First-principles data

## CrAgRb2Cl6 (No. 225), neutral silver-on-chromium antisite, 40-atom cell, from the pure elements
PET-OMat-S (machine-learned potential) results
defect formation energy: 2.78 eV

## AlGaCuHf (No. 47), neutral hydrogen in an interstitial position, 32-atom cell
r²SCAN results
electronic density of states near the Fermi level (within about 0.4 eV): 0.299 states/eV per atom

## K4H2ClBr (No. 10), neutral missing hydrogen atom (site 2 of 2), 32-atom cell
r2SCAN+D3(BJ)-ATM results
total magnetization of the cell: 1 μ_B
maximum local spin moment: 0.024 μ_B

## AgCu3Zn4 (P4/mmm), neutral Zn-on-Cu antisite (site 3 of 3), 32-atom cell, from the pure elements
r²SCAN results
defect formation energy: 0.21 eV

## hcp Co (P63/mmc), As substituting for Co, 1 in 36
PBEsol results
substitutional energy: -0.34 eV

## Sr6InAl (I4/mmm), (100) surface, 5.7 Å film
r²SCAN results
workfunction: 2.63 eV

## rhombohedral KO3I (R3m), (11-20) surface, 9.2 Å film
PBEsol+D3(BJ) results
remark: doubtful: it includes the strain energy of another functional's geometry
surface energy γ: 0.44 J/m²

## AlCr2C (No. 160), vanadium dopant on a chromium site (site 2 of 2), 1 in 14
HSE06 results
electronic density of states near the Fermi level (within about 0.4 eV): 0.365 states/eV per atom

## Rh2HgPdO6 (No. 65), chlorine dopant on an oxygen site (2-fold site), 1 in 18
r2SCAN+D3(BJ) results
substitutional energy: 1.36 eV

## H-phase AlTi2C, platinum dopant on an aluminum site, 1 in 8
LDA results
remark: doubtful: it includes the strain energy of another functional's geometry
substitutional energy: -0.09 eV

## GaY2Te(11-20) surface (No. 166), 10.1 Å film
HSE06 results
workfunction: 3.11 eV

## ZnO(110) surface (No. 108), 9.0 Å film
HSE06 results
calculated energy band gap: 2.98 eV
lab value: bulk ZnO (P63mc): band gap 3.2 eV (bulk)

## Sn2InMg9 (No. 123), thallium dopant on an indium site, 1 in 4
r²SCAN results
a: 4.448 angstrom
lattice parameter c: 13.46 angstrom
mean distance between the dopant and its 12 nearest neighbours: 3.163 angstrom
lattice volume change on a per-atom basis: 0.072 %

## PtAg3F7 (No. 8), neutral platinum-on-silver antisite (8-fold site), 33-atom cell
HSE06 results
calculated occupied-unoccupied gap: 0.891 eV
total magnetization of the cell: 1 μ_B
maximum local spin moment: 0.590 μ_B

## Rh2Ta(001) surface (No. 63), 5.8 Å film
HSE06 results
calculated energy band gap: 0.00 eV

## Cu6Zn (R-3), Hg substituting for Zn, 1 in 4
r²SCAN results
substitutional energy: 0.98 eV